## amorphous In-Ga-Zn oxide (In:Ga:Zn = 2:1:2), O atom (bonded to 2 In and 2 Zn; 2.67 Å from the defect) at an O vacancy (charge 0; the missing O was bonded to 2 In, 1 Ga and 1 Zn; nearest metals Zn at 1.5 Å, Ga at 1.6 Å, In at 2.7 Å, In at 2.7 Å and Zn at 3.2 Å)
DFT-r2SCAN results
remark: not checked against measurements; a learned potential made the glass; with the core hole its sign may differ
ΔEB(O 1s, initial state) with respect to the pristine-film O average: -0.11 eV
initial-state O 1s core-level shift (CLS) from the same atom's binding energy in the pristine structure: 0.24 eV

## BCl3 adsorbed on TiN(111), with a full layer of F in the places of the next N, coverage 1.08 per nm², intact
r2SCAN+rVV10 results
remark: not checked against measurements; an idealized termination
E_slab+ads − E_slab − E_ads,free: -0.36 eV